Computed values

Y7Cu3Te12 [P1] by r2SCAN+rVV10 -> volume 30.8 Å³ per atom
Zr5BN4 [I4/m] by r²SCAN -> volume 12.5 Å³ per atom
YCu4Al2 intermetallic [I4/mmm, #139] by r²SCAN -> shear modulus 59 GPa, Young's modulus 153 GPa
NaInSn2 [P212121], neutral In vacancy, In-rich by r²SCAN -> formation energy 2.35 eV